DFT results

Au₈BiCu₄ (space group C2/m), neutral Au vacancy (VAu) (site 1 of 4), 26-atom supercell
functional: PBEsol
density of states within about 0.4 eV of the Fermi level: 0.356 states/eV per atom

InGa4Al3Se8 (space group P3m1), neutral In-on-Al antisite (site 3 of 3), 64-atom cell
functional: HSE06+D3
mean outward shift of the defect site's first shell of neighbours: 0.135 Å
largest shift of a host atom: 0.276 Å

Al₅Co₂Cu₂Ir (space group C2/m)
functional: r2SCAN
density of states within about 0.2 eV of the Fermi level: 0.441 states/eV per atom

BaPtSi₃ (space group I4mm), Pd-on-Pt substitution (PdPt), 1/5 substitution
functional: PBEsol
density of states within about 0.4 eV of the Fermi level: 0.322 states/eV per atom

spinel GeNi₂O₄
functional: r²SCAN+rVV10
largest spin moment on one atom: 1.675 μB
measured: ordered moment = 2.2 μB (spinel, for Ni, neutron diffraction)

VMoAs4 (space group Cm), (010) surface, 9.8 Å film
functional: BEEF-vdW
calculated band gap: 0.0 eV

Ba3SnN (space group Pm-3m), Ga substituting for Sn, 1 in 8
functional: BLYP
density of states within about 0.4 eV of the Fermi level: 1.160 states/eV per atom

NbS₄Ta (space group I4₁md)
functional: r2SCAN
remark: doubtful: the cell and its end members may not have kept one structure
energy of mixing from NbS2 and TaS2 in the P42/mnm structure: -4.051 meV/atom

S₃Sb₂ (space group P2₁/m), 2D sheet, layer number N = 1
functional: r²SCAN+D3(BJ)
electron affinity: 3.9 eV

MnNbRuTi(110) surface (space group F4̄3m), 8.6 Å thin film
functional: HISS
calculated band gap: 0.0 eV

Ga₅InP₆ (space group Pmm2), neutral P vacancy (VP) (site 1 of 4), 24-atom supercell
functional: r²SCAN0
remark: doubtful
net spin moment of the cell: 0.500 μB
largest spin moment on one atom: 0.095 μB

CsSbSn (space group P6₃mc), Te-on-Sb substitution (TeSb), 1/8 substitution
functional: HSE06
calculated gap between filled and empty levels: 0.000 eV

MgPd3Au3 (space group P63/m), Ag substituting for Pd, 1 in 12
functional: rMS-RPBEl
density of states within about 0.4 eV of the Fermi level: 0.350 states/eV per atom

rock salt HfN, Mg-on-Hf substitution (MgHf), 1/27 substitution
functional: PBEsol
density of states within about 0.4 eV of the Fermi level: 0.261 states/eV per atom

Au₁₃Cu₃ (space group Amm2)
functional: r²SCAN+SOC
density of states within about 0.4 eV of the Fermi level: 0.295 states/eV per atom

FeNTi₃(110) surface (space group Cmcm), 8.6 Å thin film
functional: r²SCAN+rVV10
density of states within about 0.2 eV of the Fermi level: 0.760 states/eV per atom